the gas-phase protolysis SiH2I2 + HBr → SiHBrI2 + H2 was studied in ωB97M-V//ωB97X-D3(BJ) (remark: this method missed its lab check on activation energies), where its activation enthalpy at 298 K (from separated reactants, singlet path) equals 154.8 kJ/mol.

Within DFT-r2SCAN, an O atom (bonded to 3 Ga; 2.44 Å from the defect) at an O vacancy with one H 2.6 Å away (charge -1; as H on metal; the missing O was bonded to 4 Ga; the metals nearest to the vacant site are Ga at 1.5 Å, Ga at 1.8 Å, Ga at 2.3 Å, Ga at 2.3 Å and Ga at 3.3 Å) in amorphous Ga2O3 (remark: not checked against measurements; a learned potential made the glass; metals trap two of the electrons; without the cell's charged background, about 0.2 eV higher per unit of positive charge; with the core hole its sign may differ) is found to have an initial-state O 1s binding-energy shift (relative to its element's mean in the defect-free film) of 0.12 eV and an initial-state O 1s binding-energy shift (relative to the same atom without the defect) of 0.33 eV.

NbOI2-structured monolayer NbOF2 (with the ferroelectric distortion removed, ferroelectric-phase lattice kept) was studied in DFT (LDA) (remark: not checked against measurements; rough, as the gap is nearly or fully closed; it has no polar well), where its energy relative to the polar form equals 0.0 meV per 8-atom cell.

An O atom (bonded to 3 In at 2.04 to 2.17 Å) (the higher in coupling of 2 such) in a-In2O3 (defect-free quenched configuration #7) was studied in HSE06 on r2SCAN geometries (remark: such values missed their lab check; a learned potential made the glass), where its quadrupole coupling C_Q of ¹⁷O equals 5.86 MHz.

An O atom (bonded to 3 In and 1 Ga; 2.75 Å from the defect) at an O vacancy holding one H (charge +1; as H on metal; the missing O was bonded to 2 Ga and 1 Zn; nearest metals Ga at 1.8 Å, Zn at 1.9 Å, Ga at 2.8 Å, Ga at 3.2 Å and In at 3.5 Å) in a-InGaZnO (In:Ga:Zn = 10:1:1) was studied in LAK on r2SCAN geometries (remark: such values missed their lab check; a learned potential made the glass), where its quadrupole coupling C_Q of ¹⁷O equals -2.48 MHz.

Within rev-vdW-DF2, the Langmuir–Hinshelwood step Al(CH3)3* + MoF6* → Al(CH3)3F* + MoF5* on Mo(111) (remark: this method missed its lab check; the path may rise further; a lower minimum lies just before the saddle; only an estimate, as no saddle converged; further bonds break past the saddle) is found to have an activation barrier from the separately adsorbed reactants of 0.12 eV.

COOH* → CO2* + H* on Ru(10-15) already carrying 8.9 × 10¹⁴ CO/cm² (lateral cell area: 1.35 nm²) was studied in optB88-vdW//rev-vdW-DF2 (remark: not checked against measurements; the layer rearranges into a higher form than its reference, and a lower one may exist; the search may have missed a lower arrangement of the layer), where its reaction energy (each species adsorbed separately) equals -0.05 eV.

A Zn atom (bonded to 4 O; 2.96 Å from the defect) at an O vacancy with one H 2.8 Å away (charge -1; as H on metal; the missing O was bonded to 1 In, 1 Ga and 2 Zn; the metals nearest to the vacant site are Ga at 1.5 Å, In at 1.8 Å, Zn at 2.7 Å, Zn at 2.9 Å and Zn at 3.0 Å) in a-InGaZnO (In:Ga:Zn = 3:1:2) was studied in HSE06 on r2SCAN geometries (remark: such values missed their lab check; a learned potential made the glass; it may ionize in a larger cell; metals trap two of the electrons, and in HSE06 such forms are almost never as stable as charge +1), where its quadrupole coupling C_Q of ⁶⁷Zn equals 29.2 MHz.

Within DD-RSH-CAM, the point defect K(Al) in normal spinel MgAl2O4 (remark: the host's gap may be too wide) is found to have a transition level above valence band (-1/-2) of 3.47 eV and a transition level below conduction band (-1/-2) of 5.76 eV.

The reaction Al-O-H* + Zr(NMe2)4 → Al-O-Zr(NMe2)3* + HNMe2 (next cycle's ligand exchange; following O-H* + AlMe3 → O-AlMe2* + CH4 and then O-AlMe2* + H2O → O-AlMe(OH)* + CH4 and then O-AlMe(OH)* + H2O → O-Al(OH)2* + CH4; the grafted Al is bonded to one O and one OH of the surface) on α-cristobalite SiO2(101) surface with 4.9 single silanol groups/nm² (lateral cell size 1.63 nm²) was studied in transition-state theory on rev-vdW-DF2//r2SCAN+rVV10 (remark: r2SCAN+rVV10 missed its lab check on barriers; a lower path may exist; other bonds change too; the products lie above the transition state; the starting surface has a lower form), where its log10 of the rate constant of crossing the barrier in s⁻¹ (from the adsorbed state, 100 °C) equals 7.4, its log10 of the rate constant of crossing the barrier in s⁻¹ (from the adsorbed state, 200 °C) equals 8.7, its log10 of the rate constant of crossing the barrier in s⁻¹ (from the adsorbed state, 300 °C) equals 9.5 and its log10 of the rate constant of crossing the barrier in s⁻¹ (from the adsorbed state, 400 °C) equals 10.0.

InAs (F-43m) with F on 3.12% of the As sites (5.6×10²⁰ cm⁻³) (periodic array of neutral dopants, at the undoped r2SCAN+rVV10 lattice, site symmetry mm2, no spin-orbit coupling) was studied in TASK on r2SCAN geometries (remark: not checked against measurements), where its shift on doping of the lowest level into which the conduction band edge splits equals -1.495 eV, its spectral weight of the lowest level into which the conduction band edge splits equals 10 %, its shift on doping of the second-lowest level into which the conduction band edge splits equals 0.257 eV and its spectral weight of the second-lowest level into which the conduction band edge splits equals 79 %.

Hf(La)–V(O) in A-La2O3 (charge -2, spin 3/2, on the O site with 4 La at a mean 2.39 Å, about C3v symmetry, nucleus: O with 4 La at 2.35 to 2.48 Å, 5.89 Å from the atom with the most spin) was studied in PBEsol on HSE06 geometries (remark: the ground state is unsure), where its isotropic ¹⁷O hyperfine coupling a equals -1.83 MHz, its axial ¹⁷O hyperfine coupling b (A∥ = a + 2b) equals -0.16 MHz, its quadrupole coupling eQVzz/h of ¹⁷O equals -0.74 MHz and its net spin on the atom (in its Voronoi cell) equals 0.006 electrons.

ZrC(111) [Fm-3m, no. 225] (stepped surface, slab thickness 16.3 Å, cell vectors of 6.66 and 6.66 Å enclosing 60°, Zr depth 1.35 Å below the outermost atom) was studied in DFT-r2SCAN (remark: may depend on the slab's thickness; r2SCAN probably overstates the clean faces' magnetism; the clean faces are a reconstruction, which may need heat to form), where its Bader charge equals 1.64 e and its atomic magnetic moment equals 0.08 μB.

Within PBEsol ΔSCF on r2SCAN+rVV10 geometries, an F atom (in C5HF6O2; bonded to C; F-C 1.31 Å; one of 2 alike) of reacted hexafluoroacetylacetone (enol) (split into C5HF6O2 (on Ga and N) and H (on N)) on clean (10-10)-oriented GaN surface (1.01 nm⁻² coverage) (remark: its lab check passed, but had no case like this; other products may be lower) is found to have a core-level F 1s binding energy (from the vacuum level of the adsorbate-free surface, calibrated to one measured line) of 693.60 eV.

Within DFT-HSE06, a vanadium atom occupying an Al lattice site in rhombohedral LaAlO3 (most stable configuration of each charge state) (remark: rough, as the host's stress is far from linear; not checked against measurements) is found to have a pressure coefficient of the transition level's height above the valence band (+2/+1) of 7 meV/GPa and a pressure coefficient of the transition level's depth below the conduction band (+2/+1) of -16 meV/GPa.

Within DFT-r2SCAN, a Zn atom (bonded to 4 O; 3.29 Å from the defect) (the lower in coupling of 2 such) at an O vacancy with one H 2.0 Å away (charge -1; as H on metal; the missing O was bonded to 1 In and 3 Zn; the metals nearest to the vacant site are In at 1.6 Å, Zn at 1.9 Å, Zn at 2.1 Å, Zn at 2.6 Å and Zn at 3.3 Å) in amorphous In-Zn mixed oxide with a molar In-to-Zn ratio of 1:1 (remark: such values missed their lab check; a learned potential made the glass; it may ionize in a larger cell; metals trap two of the electrons, and in HSE06 such forms are almost never as stable as charge +1) is found to have a quadrupole coupling C_Q of ⁶⁷Zn of 18.4 MHz and a field-gradient asymmetry η of 0.70.